Computed values

According to HSE12, a (101)-oriented slab of CoAu₅ intermetallic (about 11 Å thick ({331} on the underlying cubic axes), with Zn for the outermost Au) has a net magnetic moment of 0.38 μB per atom. At the DFT-r2SCAN level, a (110)-oriented surface of monoclinic V₁₀Co intermetallic [C2/m, No. 12] (7.7 Å film) shows a surface energy of 3.02 J/m². According to mBEEF, monoclinic nickel arsenide (Ni₅As₂) [C2/c, No. 15] has a density of states within about 0.4 eV of the Fermi level of 0.622 states/eV per atom. At the DFT-r2SCAN level, the (10-10) surface of ScPt2Zn [P63/mmc] (11.1 Å film) shows a work function of 4.13 eV.